DFT results

formula	space group	functional	result
La2EuRhPt2Pb3	Amm2	DFT-r2SCAN	electrons per atom (filled shells, La 5d) 2.1; band centre from the Fermi level (filled shells, La 5d) -2.56 eV; electrons per atom (filled shells, La 4f) 0.2; band centre from the Fermi level (filled shells, La 4f) -1.90 eV; electrons per atom (filled shells, Eu 5d) 1.7; band centre from the Fermi level (filled shells, Eu 5d) -2.93 eV
Mg6In5Sn	Cmmm	DFT-r2SCAN	electrons per atom (filled shells, In 5s) 1.5; band centre from the Fermi level (filled shells, In 5s) -5.43 eV; electrons per atom (filled shells, In 5p) 2.8; band centre from the Fermi level (filled shells, In 5p) -3.05 eV; electrons per atom (filled shells, Sn 5s) 1.7; band centre from the Fermi level (filled shells, Sn 5s) -7.20 eV
Sc5Rh4Ga	P4/mmm	DFT-r2SCAN	electrons per atom (filled shells, Ga 4p) 2.5; band centre from the Fermi level (filled shells, Ga 4p) -2.60 eV
La2Pd3InSi4	P-4m2	DFT-r2SCAN	electrons per atom (filled shells, La 5d) 2.2; band centre from the Fermi level (filled shells, La 5d) -2.72 eV; electrons per atom (filled shells, La 4f) 0.2; band centre from the Fermi level (filled shells, La 4f) -1.94 eV; electrons per atom (filled shells, Pd 4d) 9.2; band centre from the Fermi level (filled shells, Pd 4d) -4.03 eV
Sc5O5N	C2/m	DFT-r2SCAN	electrons per atom (filled shells, Sc 3d) 1.4; band centre from the Fermi level (filled shells, Sc 3d) -4.86 eV; electrons per atom (filled shells, O 2p) 5.0; band centre from the Fermi level (filled shells, O 2p) -6.15 eV; electrons per atom (filled shells, N 2p) 4.2; band centre from the Fermi level (filled shells, N 2p) -4.91 eV
Th3Bi4	I-43d	r²SCAN+rVV10	electrons per atom (filled shells, Th 6d) 2.6; electrons per atom (filled shells, Th 5f) 0.5; band centre from the valence band top (filled shells, Th 5f) -1.25 eV; electrons per atom (filled shells, Bi 6s) 1.6; band centre from the valence band top (filled shells, Bi 6s) -10.68 eV; electrons per atom (filled shells, Bi 6p) 3.5
C14H21NO4	P-1	r²SCAN+rVV10	electrons per atom (filled shells, N 2p) 2.6; band centre from the valence band top (filled shells, N 2p) -6.89 eV
Li5URh6	Cmmm	DFT-r2SCAN	electrons per atom (filled shells, U 6d) 3.3; band centre from the Fermi level (filled shells, U 6d) -3.55 eV; electrons per atom (filled shells, U 5f) 2.9; band centre from the Fermi level (filled shells, U 5f) -2.21 eV; electrons per atom (filled shells, Rh 4d) 8.4; band centre from the Fermi level (filled shells, Rh 4d) -2.28 eV
Zr6RhGa	R-3	DFT-r2SCAN	electrons per atom (filled shells, Ga 4p) 2.5; band centre from the Fermi level (filled shells, Ga 4p) -2.25 eV
FeNi12Sb3	P4/mmm	DFT-r2SCAN	electrons per atom (filled shells, Sb 5p) 3.6; band centre from the Fermi level (filled shells, Sb 5p) -5.52 eV
Ba6(Te2O6)(TeO3)2Cl4	C2/m	DFT-r2SCAN	electrons per atom (filled shells, Cl 3p) 5.8; band centre from the valence band top (filled shells, Cl 3p) -1.75 eV; electrons per atom (filled shells, O 2p) 5.1; band centre from the valence band top (filled shells, O 2p) -2.07 eV
BaSrRu2Si2	P4mm	r²SCAN+rVV10	electrons per atom (filled shells, Ba 5p) 6.0; band centre from the Fermi level (filled shells, Ba 5p) -13.90 eV; electrons per atom (filled shells, Ru 4d) 7.7; band centre from the Fermi level (filled shells, Ru 4d) -2.41 eV; electrons per atom (filled shells, Si 3p) 3.0; band centre from the Fermi level (filled shells, Si 3p) -3.00 eV
Y3Mg2Sb3O14	R-3m	DFT-r2SCAN	electrons per atom (filled shells, Y 4d) 1.1; band centre from the valence band top (filled shells, Y 4d) -2.11 eV; electrons per atom (filled shells, Sb 5s) 0.7; band centre from the valence band top (filled shells, Sb 5s) -7.76 eV; electrons per atom (filled shells, Sb 5p) 1.1; band centre from the valence band top (filled shells, Sb 5p) -4.48 eV
TiRhAuZn	P4mm	DFT-r2SCAN	electrons per atom (filled shells, Ti 3d) 2.8; band centre from the Fermi level (filled shells, Ti 3d) -2.32 eV; electrons per atom (filled shells, Rh 4d) 8.5; band centre from the Fermi level (filled shells, Rh 4d) -3.06 eV; electrons per atom (filled shells, Au 5d) 9.7; band centre from the Fermi level (filled shells, Au 5d) -5.19 eV
CaRhSn3	I4mm	DFT-r2SCAN	electrons per atom (filled shells, Rh 4d) 8.6; band centre from the Fermi level (filled shells, Rh 4d) -2.57 eV; electrons per atom (filled shells, Sn 5s) 1.5; band centre from the Fermi level (filled shells, Sn 5s) -7.26 eV; electrons per atom (filled shells, Sn 5p) 2.8; band centre from the Fermi level (filled shells, Sn 5p) -2.96 eV
Ca2OsO6	P42/mnm	DFT-r2SCAN	electrons per atom (filled shells, Os 5d) 4.6; band centre from the valence band top (filled shells, Os 5d) -5.78 eV; electrons per atom (filled shells, O 2p) 4.9; band centre from the valence band top (filled shells, O 2p) -2.33 eV
CaLaAu2Zn2	P-3m1	DFT-r2SCAN	electrons per atom (filled shells, Zn 3d) 10; band centre from the Fermi level (filled shells, Zn 3d) -7.50 eV
SrY2S3	Immm	DFT-r2SCAN	electrons per atom (filled shells, Y 4d) 2.1; electrons per atom (filled shells, S 3p) 4.9; band centre from the Fermi level (filled shells, S 3p) -5.16 eV
Sc5Ga3Al	P63/mcm	DFT-r2SCAN	electrons per atom (filled shells, Sc 3d) 1.9; band centre from the Fermi level (filled shells, Sc 3d) -1.55 eV; electrons per atom (filled shells, Ga 4s) 1.3; band centre from the Fermi level (filled shells, Ga 4s) -6.40 eV; electrons per atom (filled shells, Ga 4p) 2.6; band centre from the Fermi level (filled shells, Ga 4p) -1.99 eV
SrPbCdO4	P2/m	DFT-r2SCAN	electrons per atom (filled shells, O 2p) 5.1; band centre from the valence band top (filled shells, O 2p) -1.50 eV
LaIr2P2	I4/mmm	DFT-r2SCAN	electrons per atom (filled shells, La 5d) 2.3; band centre from the Fermi level (filled shells, La 5d) -3.25 eV; electrons per atom (filled shells, La 4f) 0.2; band centre from the Fermi level (filled shells, La 4f) -2.12 eV; electrons per atom (filled shells, Ir 5d) 7.9; band centre from the Fermi level (filled shells, Ir 5d) -3.36 eV
Rh2Zn4GeSi	P-6m2	DFT-r2SCAN	electrons per atom (filled shells, Rh 4d) 8.6; band centre from the Fermi level (filled shells, Rh 4d) -3.29 eV; electrons per atom (filled shells, Zn 3d) 10; band centre from the Fermi level (filled shells, Zn 3d) -7.55 eV; electrons per atom (filled shells, Ge 4s) 1.5; band centre from the Fermi level (filled shells, Ge 4s) -9.45 eV
Zn8Se7S	F-43m	DFT-r2SCAN	electrons per atom (filled shells, Zn 3d) 10; band centre from the valence band top (filled shells, Zn 3d) -6.40 eV; electrons per atom (filled shells, Se 4p) 5.2; band centre from the valence band top (filled shells, Se 4p) -2.46 eV; electrons per atom (filled shells, S 3p) 5.2; band centre from the valence band top (filled shells, S 3p) -2.95 eV
K3CeNp2Te6	C2/m	r²SCAN+rVV10	electrons per atom (filled shells, Np 5f) 4.2; band centre from the valence band top (filled shells, Np 5f) -0.72 eV; electrons per atom (filled shells, Te 5s) 1.7; band centre from the valence band top (filled shells, Te 5s) -10.58 eV; electrons per atom (filled shells, Te 5p) 4.7; band centre from the valence band top (filled shells, Te 5p) -2.18 eV
Eu2GeO5	C2/c	DFT-r2SCAN	electrons per atom (filled shells, Eu 5d) 1.1; band centre from the valence band top (filled shells, Eu 5d) -2.78 eV; electrons per atom (filled shells, Eu 4f) 6.2; band centre from the valence band top (filled shells, Eu 4f) -0.98 eV; electrons per atom (filled shells, Ge 4s) 0.5; band centre from the valence band top (filled shells, Ge 4s) -6.93 eV
Mg2PtGe	P21/m	DFT-r2SCAN	electrons per atom (filled shells, Pt 5d) 9.3; band centre from the Fermi level (filled shells, Pt 5d) -3.69 eV; electrons per atom (filled shells, Ge 4s) 1.7; band centre from the Fermi level (filled shells, Ge 4s) -8.84 eV; electrons per atom (filled shells, Ge 4p) 3.6; band centre from the Fermi level (filled shells, Ge 4p) -3.38 eV
La2CoHfO6	P21/c	r²SCAN+U	electrons per atom (filled shells, Hf 5d) 1.7; band centre from the valence band top (filled shells, Hf 5d) -3.48 eV; electrons per atom (filled shells, O 2p) 4.9; band centre from the valence band top (filled shells, O 2p) -2.56 eV
Ba2SrGa2Si2	Immm	DFT-r2SCAN	electrons per atom (filled shells, Ba 5p) 6.0; band centre from the Fermi level (filled shells, Ba 5p) -14.11 eV; electrons per atom (filled shells, Ga 4s) 1.2; band centre from the Fermi level (filled shells, Ga 4s) -6.91 eV; electrons per atom (filled shells, Ga 4p) 2.6; band centre from the Fermi level (filled shells, Ga 4p) -2.87 eV
LaBiZnFeO6	Pc	r²SCAN+U	electrons per atom (filled shells, Bi 6p) 1.2; band centre from the valence band top (filled shells, Bi 6p) -4.58 eV; electrons per atom (filled shells, Zn 3d) 9.9; band centre from the valence band top (filled shells, Zn 3d) -5.55 eV; electrons per atom (filled shells, Fe 3d) 5.7; band centre from the valence band top (filled shells, Fe 3d) -6.00 eV
NiZn8Ga2	C2/m	DFT-r2SCAN	electrons per atom (filled shells, Ga 4p) 3.3; band centre from the Fermi level (filled shells, Ga 4p) -3.85 eV
TiFePtAl	F-43m	DFT-r2SCAN	electrons per atom (filled shells, Al 3p) 2.6; band centre from the Fermi level (filled shells, Al 3p) -3.76 eV
Ti4AuSnC2	P-6m2	DFT-r2SCAN	electrons per atom (filled shells, Sn 5p) 2.9; electrons per atom (filled shells, C 2p) 3.4; band centre from the Fermi level (filled shells, C 2p) -3.52 eV